Calculated properties

1. TiO2 [P4_12_12, no. 92], external pressure of 4.5 GPa: PW91 (remark: doubtful: it includes the strain energy of another functional's geometry) ΔH relative to Fd-3m -165.1 meV per atom